YSc2In3N6 (C2, no. 5) was studied in PET-OMat-S (machine-learned potential), where its polycrystalline shear modulus in the Voigt-Reuss-Hill approximation equals 94.77 GPa, its VRH-averaged elastic modulus E equals 238.3 GPa, its Poisson's ratio from the Hill-averaged bulk and shear moduli equals 0.257, its polycrystalline P-wave velocity equals 6.656 km/s, its isotropic aggregate VS equals 3.805 km/s and its Debye temperature from elastic constants equals 537.6 K.